DFT results

According to PBEsol, YSc$_2$In$_3$N$_6$ [I4mm, No. 107] has a volume per atom of 12 Å3/atom.